Task: estimate the DFT (r2SCAN) result for KGaP4O12 (C2/m, No. 12) (300 K).
Answer: cutoff frequency for 50% of the phonon heat transport in 100 nm grains 70 cm-1 and cutoff frequency for 90% of the phonon heat transport in 100 nm grains 364 cm-1

Task: estimate the DFT (r2SCAN) result for FeNi3Pt4 (I4/mmm, No. 139).
Answer: electric field gradient Vzz at Pt 8.06 ×10²¹ V/m² and EFG asymmetry parameter η at the Pt site 0.14

Task: estimate the DFT (r2SCAN) result for Ce4TiO4Se4 (C2/m, No. 12).
Answer: average Bader volume per Ce atom 18.8 Å³, average Bader volume per Ti atom 9.2 Å³, average Bader volume per O atom 12.4 Å³ and average Bader volume per Se atom 35.2 Å³

Q: What does r2SCAN+rVV10 shifted to the HSE06 gap give for Ag2PbPuCl8 (P-1, No. 2)?
A: The absorption coefficient at 589 nm from direct transitions is 20 per μm.